DFT results

ZrCl4 adsorbed on α-quartz SiO2(0001) with 9.7 geminal silanols per nm², coverage 0.70 per nm², intact
functional: HSE06-D3//r²SCAN+rVV10
remark: the same calculation in r2SCAN+rVV10 missed its lab check
electronic adsorption energy ΔE_ads, exothermic negative: -1.14 eV

MoCl5/Si(100)-p(2×2), clean surface with buckled dimers, molecularly adsorbed at 0.85 per nm²
functional: HSE06-D3//r²SCAN+rVV10
remark: the same calculation in r2SCAN+rVV10 missed its lab check; at best metastable, as a reacted form is lower in r2SCAN+rVV10
electronic adsorption energy ΔE_ads, exothermic negative: -5.22 eV

Ti(OiPr)4 adsorbed on fluorinated α-Al2O3(0001), with 15.3 bridging F per nm², molecularly adsorbed at 0.73 per nm²
functional: RPBE-D3//r²SCAN+rVV10
remark: not checked against measurements
electronic adsorption energy ΔE_ads, exothermic negative: -0.84 eV

aminated m-HfO2(001) (3.8 bridging NH2, 3.8 bridging OH per nm²) with adsorbed H2O, molecularly adsorbed at 0.95 per nm²
functional: r²SCAN+rVV10
remark: not checked against measurements; the surface is metastable, as it has a lower form; at best metastable, as a reacted form is lower in r2SCAN+rVV10
electronic adsorption energy ΔE_ads, exothermic negative: -0.89 eV